With r²SCAN+U, we obtain for the (110) surface plane of copper aluminate (CuAl2O4) (No. 141) a surface energy of 1.44 J m-2. Calculations on the (310) surface of Ta2C3 (I-43d) with r2SCAN yield a surface energy of 0.94 J m-2. With r2SCAN, we obtain for RbSn(100) (No. 142) a surface energy of 0.23 J m-2. Calculations on the (100) surface plane of cesium sodium bismuth chloride (Cs2NaBiCl6) (No. 225) with r²SCAN+rVV10 yield a surface energy of 0.31 J m-2. Calculations on AuCu3-type lanthanum tristannide(211) with r2SCAN yield a surface energy of 0.63 J m-2. With r2SCAN, we obtain for FeMn2Rh4Sb(001) (No. 59) a surface energy of 1.13 J m-2. With r2SCAN, we obtain for fcc iron(110) (No. 225) a surface energy of 2.38 J m-2. In the lab, Fe (γ, Fm-3m) shows a mean surface energy of 2.1 J/m² (polycrystal). With r2SCAN, we obtain for the (001) surface of BaTi2O5 (C2) a surface energy of 0.81 J m-2.